Calculated properties

crystal & system & functional & remark & result \\
\hline
amorphous HfO2 with 6.7 OH/nm² & reaction O-H* + Hf(MeCp)2Me(OMe) → O-Hf(MeCp)2(OMe)* + CH4 (Hf(MeCp)2Me(OMe) = methoxo(methyl)bis(methylcyclopentadienyl)hafnium) at a full inhibitor layer of butanethiol (bound by BuSH + OH* → C4H9S* + H2O; 3.3 per nm²), less one molecule per cell,, 1.19 nm² periodic slab model & rev-vdW-DF2//r2SCAN+rVV10 & not checked against measurements; one patch of a glass that a learned potential made & ΔETS (vs. separated reactants) -0.18 eV; activation barrier relative to the adsorbed state 0.66 eV; ΔETS, inhibited minus uninhibited surface, each at its best site 0.23 eV; reaction energy from the separated reactants to the adsorbed products -2.32 eV; ΔE_rxn (separated reactants → separated products) -2.25 eV \\
amorphous SiO2 with 4.1 OH/nm² & reaction [CH2O3S]H* + RuO4 → [CH2O3S]ORuO2(OH)* at a full inhibitor layer of methanesulfonic acid (bound by MeSO3H + OH* → CH3SO3* + H2O; 3.4 per nm²), 1.45 nm² periodic slab model & rev-vdW-DF2//r2SCAN+rVV10 & not checked against measurements; an unconfirmed saddle; one patch of a glass that a learned potential made; the slab has a lower form & ΔETS (vs. separated reactants) 1.00 eV; activation barrier relative to the adsorbed state 1.39 eV \\
pristine Ru(0001) & reaction Hf(NMe2)4 → Hf(NMe2)3* + NMe2* (Hf(NMe2)4 = tetrakis(dimethylamido)hafnium) at a full inhibitor layer of pivalic acid (bound by tBuCOOH → C5H9O2* + ½ H2; 3.8 per nm²), less one molecule per cell,, 1.57 nm² periodic slab model & r2SCAN+rVV10 & not checked against measurements; from a constrained structure, not a true saddle; the inhibitors move aside, over an unknown barrier & ΔETS (vs. separated reactants) 2.25 eV; activation barrier relative to the adsorbed state 3.43 eV; ΔETS, inhibited minus uninhibited surface, each at its best site 5.44 eV \\
amorphous Al2O3 with 7.2 OH/nm² & reaction O-H* + MoOCl4 → O-MoOCl3* + HCl at a full inhibitor layer of butylphosphonic acid (bound by BuPO3H2 + OH* → PC4H10O3* + H2O; 5.4 per nm²), 1.11 nm² periodic slab model & rev-vdW-DF2//r2SCAN+rVV10 & not checked against measurements; from a constrained structure, not a true saddle; one patch of a glass that a learned potential made; the reference layer relaxed to a lower form; the slab has a lower form & ΔETS (vs. separated reactants) 8.61 eV; activation barrier relative to the adsorbed state 9.04 eV; ΔETS, inhibited minus uninhibited surface, each at its best site 9.60 eV \\
bare Cu(111) & reaction Ru(EtCp)2 → C14H17Ru* + H* (by C-H scission; Ru(EtCp)2 = bis(ethylcyclopentadienyl)ruthenium) at a full inhibitor layer of 1-hexyne (bound by BuCCH → C6H9* + ½ H2; 6.1 per nm²), less one molecule per cell,, 1.48 nm² cell & rev-vdW-DF2//r2SCAN+rVV10 & not checked against measurements; the inhibitors move aside, over an unknown barrier & ΔETS (vs. separated reactants) 2.06 eV; activation barrier relative to the adsorbed state 2.69 eV; ΔETS, inhibited minus uninhibited surface, each at its best site 1.72 eV; reaction energy from the separated reactants to the adsorbed products 1.40 eV \\
pristine W(110) & reaction [S]* + Zr(NMe2)4 → NMe2* + [S]Zr(NMe2)3* (Zr(NMe2)4 = tetrakis(dimethylamido)zirconium) at a full inhibitor layer of butanethiol (bound by BuSH → C4H9* + S* + ½ H2; 2.7 per nm²), 1.48 nm² periodic slab model & rev-vdW-DF2//r2SCAN+rVV10 & not checked against measurements; from a constrained structure, not a true saddle & ΔETS (vs. separated reactants) 0.44 eV; activation barrier relative to the adsorbed state 0.96 eV \\
a-Si3N4 slab terminated by NH2 (4.3 nm⁻²) and NH (4.3 nm⁻²) & reaction N-H* + Ru(EtCp)2 → N-Ru(EtCp)* + EtCpH (Ru(EtCp)2 = bis(ethylcyclopentadienyl)ruthenium) at a full inhibitor layer of 1,2,4-triazole (bound by triazole + NH2* → C2H2N3* + NH3; 3.4 per nm²), less one molecule per cell,, 1.16 nm² periodic slab model & HSE06-D3(BJ)//r2SCAN+rVV10 & not checked against measurements; its edge-sharing tetrahedra may be unusually reactive; one patch of a glass that a learned potential made; the slab has a lower form & ΔETS (vs. separated reactants) 2.23 eV; activation barrier relative to the adsorbed state 3.36 eV; ΔETS, inhibited minus uninhibited surface, each at its best site 0.55 eV; reaction energy from the separated reactants to the adsorbed products 1.28 eV; ΔE_rxn (separated reactants → separated products) 1.93 eV \\
pristine Mo(110) & reaction [C5H7O2]* + Ru(EtCp)2 → EtCp* + [C5H7O2]Ru(EtCp)* (Ru(EtCp)2 = bis(ethylcyclopentadienyl)ruthenium) at a full inhibitor layer of acetylacetone (enol) (bound by Hacac → C5H7O2* + ½ H2; 3.3 per nm²), 1.54 nm² periodic slab model & r2SCAN+rVV10 & not checked against measurements; from a constrained structure, not a true saddle & ΔETS (vs. separated reactants) 4.89 eV; activation barrier relative to the adsorbed state 5.57 eV \\
bare TiN(100) & reaction [C6H6N]* + Hf(NMe2)4 → NMe2* + [C6H6N]Hf(NMe2)3 (Hf(NMe2)4 = tetrakis(dimethylamido)hafnium) at a full inhibitor layer of aniline (bound by aniline → C6H6N* + ½ H2; 4.5 per nm²), 1.78 nm² cell & rev-vdW-DF2//r2SCAN+rVV10 & not checked against measurements; from a constrained structure, not a true saddle & ΔETS (vs. separated reactants) 3.95 eV \\